Simulation summary

formula; symmetry; system; theory; remark; substitution energy E_sub [eV]
Ga1 Ir4 Ti1 Zn2; P4/mmm; Mo_Ti center, 1 out of 4; r²SCAN; -; 2.67
Ge1 La8 Se7; I4/mmm; P_Se center (site 2 of 2), 1 out of 14; LDA; doubtful: it includes the strain energy of another functional's geometry; 0.64
ilmenite-type zinc tin trioxide; -; Ag_Sn center, 1 out of 8; PBEsol; -; 6.12
Al1 As4 Ga5 N2; Cm; S_N center (site 1 of 2), 1 out of 6; PBEsol; doubtful: it relaxed to a cell whose proportions differ from the given one's by over 8%; -0.94
Pb2 S1 Se1; P4mm; N_S center, 1 out of 8; PET-MAD-S 1.6 (machine-learned potential); -; 3.04
Ge1 Hf2; I4/mcm; Cu_Ge center, 1 out of 8; PBEsol; -; 1.98
Ga1 Mg3; Pmmn; Hg_Ga center, 1 out of 8; LDA; doubtful: it includes the strain energy of another functional's geometry; -0.67
tetragonal potassium metaniobate; -; Hf_Nb center, 1 out of 6; HSE06; doubtful: it includes the strain energy of another functional's geometry; 0.76
Li2CuAsS4; I-42m; Cl substituting for S, 1 in 20; HSE06; -; -0.39
F4 La2 S2 Sr1; I4/mmm; Te_S center, 1 out of 8; HSE06; -; 1.87
Ca1 O2 Zn1; P3_121; Ga_Zn center, 1 out of 9; r2SCAN+D4; -; 0.43
Ti3Rh2Au; P4/mmm; Zr substituting for Ti (next to 8 Rh and 4 Ti), 1 in 12; r²SCAN; -; 0.56